tetragonal Sc12ZnAl3 in P4/mmm, No. 123 was studied in r²SCAN, where its net magnetic moment μ equals 0.40 μB per atom.
Within r²SCAN, monoclinic Mn2SnS4 in P2/m, No. 10 is found to have a net magnetic moment μ of 1.17 μB per atom.
Sc6Co2Ru in Immm was studied in r²SCAN, where its net magnetic moment μ equals 0.01 μB per atom.
tetragonal VCuGe2 in P4/nmm, No. 129 was studied in r²SCAN, where its net magnetic moment μ equals 0.00 μB per atom.
Within r²SCAN, rhombohedral Li4Pa3PuSe8 in R-3m, No. 166 is found to have a net magnetic moment μ of 0.00 μB per atom.
Within r²SCAN+U, MnTi5(PO4)6 in P1 is found to have a net magnetic moment μ of 0.00 μB per atom.
Within r²SCAN+rVV10, monoclinic La6FeCl11 in C2/m, No. 12 is found to have a net magnetic moment μ of 0.00 μB per atom.
Within r²SCAN+U, Cu3Mn2O8 in P-1 is found to have a net magnetic moment μ of 0.00 μB per atom.
Sc3HfZn2 in P4/mmm was studied in r²SCAN, where its net magnetic moment μ equals 0.00 μB per atom.
Within r²SCAN+rVV10, trigonal CrPoBr in P3m1, No. 156 is found to have a net magnetic moment μ of 1.00 μB per atom.
Within r²SCAN, KEuFeH6 in F-43m is found to have a net magnetic moment μ of 0.67 μB per atom.
Fe4CuZn5 in P4/mmm was studied in r²SCAN, where its net magnetic moment μ equals 0.00 μB per atom.
triclinic Li6V5O12 in P1, No. 1 was studied in r²SCAN+U, where its net magnetic moment μ equals 0.30 μB per atom.
orthorhombic La3CTe in Pnma, No. 62 was studied in r²SCAN+rVV10, where its net magnetic moment μ equals 0.20 μB per atom.
BaGd2CoO5 in Immm was studied in r²SCAN+U, where its net magnetic moment μ equals 0.00 μB per atom.
Within r²SCAN, tetragonal MgHfRhIn in P4mm, No. 99 is found to have a net magnetic moment μ of 0.04 μB per atom.